With LAK, we obtain for SrAu$_{2}$Sn$_{2}$ (space group No. 129) (r2SCAN-optimized geometry) a product ρλ of resistivity and mean free path (constant mean free path, along a) of 13.4 ×10⁻¹⁶ Ω m², a product ρλ of resistivity and mean free path (constant mean free path, along c) of 23.7 ×10⁻¹⁶ Ω m² and a product ρλ of resistivity and mean free path (constant mean free path, from the conductivity's mean over directions) of 15.7 ×10⁻¹⁶ Ω m². Calculations on hexagonal ReB$_{2}$ (r2SCAN-optimized geometry) with HSE yield a product ρλ of resistivity and mean free path (constant mean free path, along a) of 18.6 ×10⁻¹⁶ Ω m², a product ρλ of resistivity and mean free path (constant mean free path, along c) of 6.63 ×10⁻¹⁶ Ω m² and a product ρλ of resistivity and mean free path (constant mean free path, from the conductivity's mean over directions) of 11.6 ×10⁻¹⁶ Ω m². With HSE, we obtain for tetragonal YC$_{2}$ (remark: not checked against measurements) a product ρλ of resistivity and mean free path (constant mean free path, along a) of 12.7 ×10⁻¹⁶ Ω m², a product ρλ of resistivity and mean free path (constant mean free path, along c) of 8.18 ×10⁻¹⁶ Ω m² and a product ρλ of resistivity and mean free path (constant mean free path, averaged over directions) of 10.7 ×10⁻¹⁶ Ω m². Calculations on Y$_{2}$Rh$_{3}$Ge (space group No. 166) (r2SCAN-optimized geometry) with LAK yield a product ρλ of resistivity and mean free path (constant mean free path, along a) of 19.9 ×10⁻¹⁶ Ω m², a product ρλ of resistivity and mean free path (constant mean free path, along c) of 8.29 ×10⁻¹⁶ Ω m² and a product ρλ of resistivity and mean free path (constant mean free path, from the conductivity's mean over directions) of 13.6 ×10⁻¹⁶ Ω m².